Computed values

| Crystal | Case | Theory | Result |
|---|---|---|---|
| SiPh(OMe)3 adsorbed on hydroxylated α-Al2O3(0001), with 15.3 bridging OH per nm² | coverage 0.73 per nm², intact | r2SCAN+rVV10 | closest H···O hydrogen-bonding contact, surface O-H as donor 2.02 Å; largest adsorption-induced change in C-O bond length 0.017 Å; largest adsorption-induced change in Si-O bond length 0.012 Å |
| (3-aminopropyl)triethoxysilane adsorbed on α-cristobalite SiO2(101) with 4.9 single silanols per nm² | coverage 0.61 per nm², intact | r2SCAN+rVV10 | shortest O-H···N hydrogen bond length, from surface H to acceptor N 1.54 Å; largest adsorption-induced change in Si-O bond length 0.016 Å; largest adsorption-induced change in C-O bond length 0.013 Å |